Task: estimate the GGA-PBEsol result for Ag2TeO3 (C2/m).
Answer: smallest first-neighbour distance of silver 2.049 Å and longest Ag bond length in the first coordination shell 2.474 Å

Q: What does GGA-PBEsol give for GaO<sub>3</sub>Sc (No. 194) (+2% biaxial strain in the (0001) plane)?
A: The strain component in the direction normal to (0001) is -2.083 %.

Task: estimate the r²SCAN result for Ti<sub>3</sub>Al (trititanium aluminide) (No. 194) (+1.2% shear strain between [0001] and [1-100]) (remark: without LO-TO splitting).
Answer: ω<sub>max</sub>(Γ) 323 cm^-1

Q: What does PBE+D3(BJ) give for HfSSe (No. 156) (+1.5% biaxial strain in the (0001) plane, other dimensions held) (remark: without LO-TO splitting)?
A: The ω<sub>max</sub>(Γ) is 295 cm^-1.

Q: What does r²SCAN give for Ba<sub>2</sub>FeNbO<sub>6</sub> (barium iron niobate) (No. 123) (spins alternating (001) planes)?
A: The magnetic moment per atom is 0.0 μB/atom.

Q: What does GGA-PBE give for Co<sub>7</sub>Ge<sub>6</sub>Ti<sub>4</sub> (No. 229)?
A: The atomic volume is 13 Å³/atom.

Q: What does GGA-PBE give for Ag<sub>2</sub>BaTe<sub>4</sub>Zr (No. 35) (+3% uniaxial strain along [100])?
A: The lowest zone-centre optic mode frequency (negative when imaginary) is 26.82 cm^-1.

Task: estimate the r²SCAN result for a two-dimensional (2D) nanosheet of Sc<sub>2</sub>Se<sub>2</sub>SnTe<sub>2</sub> (remark: doubtful).
Answer: electron affinity (EA) 5.1 eV